formula; space group; system; functional; remark; result
adsorbate-free Ru(0001) against non-crystalline Si3N4 with 4.3 NH2 and 4.3 NH per square nanometre; -; "initial uptake of bis(ethylcyclopentadienyl)ruthenium after the inhibitor iodoethane (100 Pa; a full layer wherever it stays), precursor partial pressure 10 Pa"; transition-state theory on rev-vdW-DF2//r2SCAN+rVV10 (no better than guessing on published processes); "this method missed its lab check on sticking probabilities; first steps on ideal surfaces, not a film's selectivity; one patch of a glass that a learned potential made; the slab has a lower form; this approach missed its lab check on selectivity; uptake on Ru(0001) is rough; uptake on Si3N4 is rough"; "log10 of the Ru(0001)/Si3N4 uptake rate ratio at 150 °C 15.0; log10 of the Ru(0001)/Si3N4 uptake rate ratio at 250 °C 12.1; log10 of the Ru(0001)/Si3N4 uptake rate ratio at 350 °C 10.1"
H-passivated Si(110) (one H per top Si atom) in which 2.4 H/nm² have been swapped for F; -; 1.25 nm² surface cell; HSE06//r2SCAN+rVV10; r2SCAN+rVV10 missed its lab check on level shifts; ΔE_vac vs. the unmodified surface (referenced to the potential deep in the slab) 0.45 eV
interstitial O in amorphous Ga-Zn oxide (Ga:Zn = 1:5); -; at a site where it rests at charge 0 as a peroxide ion, with O bonded to Zn at 2.01 Å, Zn at 2.05 Å, Zn at 2.08 Å, and O bonded to Zn at 2.00 Å, Zn at 2.14 Å; HSE06 (relaxed in HSE06); "a learned potential made the glass; not checked against measurements, and a related check on crystals missed; the RPA puts such levels lower in energy; one site in one model; includes a lasting rearrangement of the glass"; transition level (0/2-) below Ec 1.13 eV
the gas-phase reaction ZrCl3(OSiH3) → ZrCl2(OSiH3) + Cl; -; -; PBE0-D3(BJ); -; "interatomic distance from zirconium to the chlorine atom of the leaving ligand in the reactant 2.335 Å; total Wiberg-Mayer bond order to the leaving ligand 1.00; reciprocal of the compliance constant of the bond that breaks 236 N/m; atoms-in-molecules (AIM) charge on the leaving ligand in the reactant -0.62 e; vertical bond dissociation energy, electronic energy only 512 kJ mol⁻¹"
vapor-phase elimination of atomic H from CoH(CO)3 to give Co(CO)3; -; -; B2GP-PLYP-D3(BJ)//ωB97X-D3(BJ); "not checked against measurements; the double hybrid and the other functionals disagree; spin-contaminated"; bond dissociation energy D_0 3.47 eV
inverse spinel Zn2SnO4; P4122; B on Zn's site, on the 4a site with 6 O neighbours at a mean 2.13 Å; r2SCAN; -; "shortest B–O bond length, q = +1 1.39 Å; B displacement from the ideal lattice site, charge state +1 0.96 Å"
free-standing α-Al2O3(0001) slab (corundum, R-3c) with 8 cation layers; -; Miller indices referred to a 4.8 × 4.8 × 13.0 Å cell, 2 HF adsorbed per 20 Å² surface cell on each side; r2SCAN+rVV10; "the same calculation in HSE06 missed its lab check; sensitive to the arrangement of H; the k-mesh can miss a band edge"; "ionisation energy I from bulk Ev at the face with higher E_vac 7.35 eV; ionization energy (IE) from the bulk VBM to the lower of the two faces' vacuum levels 5.86 eV"
zircon-type HfSiO4; -; oxygen-site vacancy (VO), charge -1, spin 1/2, about Cs symmetry, nucleus: Si with 4 O at 1.59 to 1.64 Å, 3.16 Å from the atom with the most spin; HSE06; this charge is never the stable one; "spin density integrated over the atom's Voronoi cell 0.008 electrons; PAW-sphere s spin population of the atom 0.003 electrons; local p-channel spin population (PAW-sphere projection) 0.004 electrons; d contribution to the site's PAW-sphere spin magnetisation 0.001 electrons"
B2 CuBe; -; geometry optimized at the r²SCAN level; HSE06; -; ⟨vF⟩ 14.3 ×10⁵ m/s
bond scission in CH2C(C)CH2* to give CH2CC* and CH2* on the N-terminated ε-TaN(10-11) slab; -; -; rev-vdW-DF2; -; "C–C separation in the transition state of the bond undergoing scission 2.35 Å; abs(ν_imag) at the TS, rigid slab 242 cm^-1; net adsorbate charge at the transition state from Bader analysis -1.74 e; change in forward activation energy on including zero-point energy -0.11 eV"
a-Al2O3/a-InGaZnO4 stack; -; "Al atom (bonded to 3 O at 1.73 to 1.75 Å and 1 N at 1.91 Å; bonded to the added N; 3.8 Å into the amorphous Al2O3 from the interface) at an O vacancy with added N (charge +2; spin moment 1 μB; 2.5 Å into the amorphous Al2O3 from the interface) in a stack"; HSE06 ΔSCF; "atoms' shifts narrowly missed their lab check; one small model of the interface; the mean of any spin-split line; includes a wider rearrangement of the stack; atoms move off their sites; the frozen core made Al's shifts 12% off in test molecules"; Al 2p core-level shift relative to the same atom in the defect-free structure 0.56 eV
a free-standing (101) film of 12 cation layers cut from polar orthorhombic (Pca21) HfO2; -; polar axis c, with 3 H2O taken up on each face and 1 × (H⁺ taken off on the positive face and H⁺ added on the negative face) per 36 Å² cell; PBEsol on r2SCAN+rVV10 geometries; not checked against measurements; "surface energy σ (mean of both faces, relative to the crystal and free H2O at 0 K) -0.19 J/m^2; ΔE vs. bulk m-phase (P21/c) and free H2O at 0 K 23.7 meV per cation; polymorph energy of the bulk from which the slab was cut, measured from the monoclinic (P21/c) bulk 60.0 meV per cation; H2O adsorption energy per cell relative to the bare film (negative = favorable) -10.456 eV"
amorphous In-Ga-Zn oxide (In:Ga:Zn = 2:2:1); -; "O atom (bonded to 2 In and 1 Ga; 2.67 Å from the defect) at interstitial H (charge -1; as H on metal; nearest metals Ga at 1.5 Å, Ga at 2.5 Å, In at 2.6 Å, In at 3.0 Å and In at 3.1 Å)"; r2SCAN; "such values missed their lab check; a learned potential made the glass; usually not the lowest form at this charge; includes a lasting rearrangement of the glass"; "electric quadrupole coupling constant C_Q of the O-17 nucleus 4.73 MHz; asymmetry parameter η of the electric field gradient tensor 0.47"
gas-phase reaction WF6 + Si(OCH3)(OSiH3)3 → W(CH3O)F5 + SiF(OSiH3)3; -; "second reactant: a molecular model of a methoxy group; surface modeled: silica"; transition-state theory with Eckart tunneling on PW6B95-D3(BJ)//ωB97X-D3(BJ); "not checked against measurements; part of the path wasn't followed, so the barrier may be higher"; "log10(k∞/cm³ molecule⁻¹ s⁻¹) at 100 °C -23.6; log10(k∞/cm³ molecule⁻¹ s⁻¹) at 200 °C -22.2; log10(k∞/cm³ molecule⁻¹ s⁻¹) at 300 °C -21.2; log10(k∞/cm³ molecule⁻¹ s⁻¹) at 400 °C -20.5"
otherwise H-passivated 4H-SiC(000-1) surface with bilayer-high steps; -; "reaction SiHCl3(g) → SiHCl2* + Cl* (dissociative adsorption; SiHCl2 goes to the C atom and Cl to the Si atom) at an atom of a step's edge and a top atom bonded to it (bare Si and bare C), 2.62 nm² surface cell"; rev-vdW-DF2//r2SCAN+rVV10; r2SCAN+rVV10 missed its lab check on barriers; "surface reaction barrier from the adsorbed reactant, E_act 0.01 eV; transition state energy with respect to the isolated reactants -0.44 eV; energy barrier of the reverse step 2.77 eV; overall barrier height, largest energy difference between any state and a later, higher one 0.01 eV"
amorphous Si3N4 with areal densities of 4.3 × 10¹⁴ NH2/cm² and 4.3 × 10¹⁴ NH/cm²; -; "surface N atom (bonded to 2 H, and to C of the adsorbate; donating an H bond to N; 0.5 Å below the adsorbate-free surface's top heavy atom) beside reacted Mo(CO)6 (turned into C6H2MoNO6 (with NH2 from the slab, on Si)), at a coverage of 0.86/nm²"; PBEsol ΔSCF on r2SCAN+rVV10 geometries; "its lab check passed, but had no case like this; one small patch, and a learned potential made the glass; the surface is metastable, as it has a lower form; other products may be lower"; "EB(N 1s) (adsorbate-free surface E_vac = 0, calibrated to one experimental line) 403.80 eV; N 1s BE shift from the substrate signal 2.63 eV"
cubic NiAl; Pm-3m, no. 221; zinc atom occupying a nickel lattice site (ZnNi); RPBE; not checked against measurements; "formation energy above that of the most favorable Zn site, at the Ni-rich extreme where the formation energy of a native defect falls to zero 1.64 eV; formation energy above that of the most favorable Zn site, at the Al-rich extreme where the formation energy of a native defect falls to zero 0.00 eV; ΔEf relative to the most stable Zn site (midpoint chemical potentials) 0.74 eV"
clean TiN(100) surface; -; "reaction Mo(PhEt)2 → Mo(PhEt)* + PhEt* (Mo(PhEt)2 = bis(ethylbenzene)molybdenum) at a full inhibitor layer of bis(dimethylamino)dimethylsilane (bound by SiMe2(NMe2)2 → SiC4H12N* + C2H6N*; 1.1 per nm²), 1.78 nm² supercell, gas pressure 10 Pa"; transition-state theory on rev-vdW-DF2//r2SCAN+rVV10; "not checked against measurements; a structure isn't fully relaxed; from a constrained structure, not a true saddle; the final products' energy is unknown; with estimated vibrations"; "log10(r_net / s⁻¹) per site at 150 °C, competing reactions neglected -49.3; log10(r_net / s⁻¹) per site at 250 °C, competing reactions neglected -40.3; log10(r_net / s⁻¹) per site at 350 °C, competing reactions neglected -34.1"
amorphous In-Zn mixed oxide with a molar In-to-Zn ratio of 1:3; -; "O atom (bonded to 1 In and 3 Zn; to 2 In and 2 Zn without the defect; 3.49 Å from the defect) at interstitial H (charge +1; as a hydroxyl; nearest metals Zn at 2.3 Å, In at 2.5 Å, Zn at 2.7 Å, Zn at 2.7 Å and Zn at 2.8 Å)"; r2SCAN; "such values missed their lab check; a learned potential made the glass; includes a lasting rearrangement of the glass"; "electric quadrupole coupling constant C_Q of the O-17 nucleus 3.40 MHz; asymmetry parameter η of the electric field gradient tensor 0.64"
α-cristobalite SiO2(101) with 4.9 NH2 per nm²; -; etch step (*O)3Si(NH2) + HF(g) + NH3(g) → (*O)2SiF(NH2) + *OH + NH3(g) (HF breaking the Si-O back bond, with NH3 as the proton's relay), 1.63 nm² cell; transition-state theory on HSE06-D3(BJ)//r2SCAN+rVV10; "r2SCAN+rVV10 missed its lab check on barriers; the products lie above the transition state; the surface is metastable, as it has a lower form"; "decadic logarithm of the barrier-crossing rate constant in s⁻¹ from the adsorbed state at 25 °C -7.3; decadic logarithm of the barrier-crossing rate constant in s⁻¹ from the adsorbed state at 250 °C 0.8; decadic logarithm of the barrier-crossing rate constant in s⁻¹ from the adsorbed state at 600 °C 5.1"
β-Ga2O3; -; tellurium atom occupying an oxygen lattice site (TeO), at the O site with 3 Ga neighbors (average distance 1.91 Å), spin moment 1 μB in the +3 charge state and 0 μB in the +2 charge state; HISS; "one charge is never the lowest (negative U); the host also self-traps holes; such values missed their lab check"; free-to-bound emission linewidth at 0 K (hole capture in charge state +2) 0.47 eV
isolated slab with 6 metal-atom layers built from bulk ferroelectric Pca21 ZrO2 in the (001) orientation; -; polar axis ∥ c, HCl coverage of 1 per 27 Å² cell on each face, face signs from as-cut P; PBEsol on r2SCAN+rVV10 geometries; "not checked against measurements; the film left that phase as it relaxed, and what it became depends on the search"; "surface excess energy per unit area relative to the parent crystal and gaseous HCl at 0 K, averaged over both sides 0.578 J/m^2; ΔE vs. bulk m-phase (P21/c) and free HCl at 0 K 212.9 meV per cation"
reaction Ir(EtCp)(CO)2* → Ir(CO)2* + (EtCp)* on Ir(111); -; -; optB88-vdW//rev-vdW-DF2; this method puts whole depositions too far uphill; reaction energy with each species adsorbed separately -0.21 eV
the gas-phase reaction Ti(NMe2)3(NiPr2) → TiH(NMe2)3 + iPrN=CMe2; -; -; transition-state theory on PBE0-D3(BJ); not checked against measurements; "log10 k_uni (s⁻¹) in the high-pressure limit at 200 °C -7.2; log10 k_uni (s⁻¹) in the high-pressure limit at 300 °C -3.7; log10 k_uni (s⁻¹) in the high-pressure limit at 400 °C -1.2"
product complex of the gas-phase ligand exchange Ir(acac)(CO)2 + AlH(CH3)2 → IrH(CO)2 + Al(acac)(CH3)2; -; "singlet; acac: acetylacetonate"; ωB97X-D3(BJ); -; "r(Ir–O) of the scissile bond 3.51 Å; Mayer bond order for the iridium–oxygen bond that undergoes cleavage in the reaction 0.00; r(Al–H) of the scissile bond 3.99 Å; Mayer bond order for the aluminum–hydrogen bond that undergoes cleavage in the reaction 0.00; distance between the Ir and H atoms that become bonded in the reaction 1.66 Å; MBO of the Ir–H bond that forms in the reaction 0.79"
the aqueous reaction H2O2 + Ge(OH)(GeH3)3 → H2O + Ge(OH)(GeH3)2(OGeH3); -; undissociated molecules at 1 mol/L in pure water, no explicit solvent; ωB97M-V/SMD//B3LYP-D4; checked against only a few measurements; "Gibbs free energy of reaction at 25 °C -363.9 kJ mol⁻¹; ΔE_rxn (electronic) -378.0 kJ mol⁻¹"
bare Ta(110); -; ordered monolayer of the thiol C8H18S (R-SH → RS* + ½ H2, R = octyl), 4.35 molecules per nm², 1 per cell; r2SCAN+rVV10 on rev-vdW-DF2 geometries; not checked against measurements; "reaction energy per molecule relative to the uncoated surface and gas-phase molecules (negative = favorable) -3.66 eV; Φ_bare 5.01 eV"
gaseous AlMe2(SiH3); -; name: dimethyl(silyl)aluminium; r2SCAN-D4//ωB97X-D3(BJ); not checked against measurements; "IP_vert 8.88 eV; adiabatic ionization energy 8.14 eV; adiabatic EA 0.60 eV; vertical detachment energy of the anion 1.28 eV"
adsorbed Ni6 cluster on the basal plane of monolayer 1T-HfS2; -; unreacted on the surface; rev-vdW-DF2; "the same calculation in r2SCAN+rVV10 missed its lab check; a larger cell may hold a lower, longer shape; rests on an intact structure that is metastable against reacting with the surface; the flat form isn't level"; energy of the heaped or upright form less the flat-lying form 0.71 eV
amorphous Ta2O5 with 4.7 OH per nm²; -; "reaction O-[C4H12NSi]* + Ru(EtCp)2 → O-Ru(EtCp)* + [C4H12NSi]EtCp (Ru(EtCp)2 = bis(ethylcyclopentadienyl)ruthenium) at a full inhibitor layer of bis(dimethylamino)dimethylsilane (bound by SiMe2(NMe2)2 + H* → SiC4H12N* + C2H7N; 3.1 per nm²), less one molecule per cell,, 1.27 nm² cell, gas at 10 Pa"; transition-state theory on rev-vdW-DF2//r2SCAN+rVV10; "not checked against measurements; from a constrained structure, not a true saddle; one patch of a glass that a learned potential made; the final products' energy is unknown; the slab has a lower form; with estimated vibrations"; "log10(r_net / s⁻¹) per site at 150 °C, competing reactions neglected -53.5; log10(r_net / s⁻¹) per site at 250 °C, competing reactions neglected -43.7; log10(r_net / s⁻¹) per site at 350 °C, competing reactions neglected -37.1"
tetragonal NbAs; I41md, no. 109; unsupported 0.59-nm-thick nanosheet with (001) faces, made, asymmetric slab of 4 atomic layers, ordered N adlayer (8.3 atoms/nm²) on the Nb-terminated top surface, 300 K, transport along the lower-conductivity in-plane <100> direction; RPBE on rescaled r2SCAN geometries; not checked against measurements; "ballistic conductance per unit width for a Fermi level shift of -0.2 eV 5.12 G₀/nm; ballistic conductance per unit width for a Fermi level shift of -0.1 eV 5.88 G₀/nm; ballistic conductance per unit width for a Fermi level shift of +0.1 eV 3.85 G₀/nm; ballistic conductance per unit width for a Fermi level shift of +0.2 eV 3.19 G₀/nm"
*NH3 + *I → *NH2 + *HI over Mo/N-terminated β-phase Mo2N(001); -; -; harmonic transition-state theory on RPBE//rev-vdW-DF2; the program warned about an electronic state; "log10(kf/s⁻¹) at 200 °C, per site at unit coverages -9.8; log10(kf/s⁻¹) at 300 °C, per site at unit coverages -5.9; log10(kf/s⁻¹) at 400 °C, per site at unit coverages -3.2"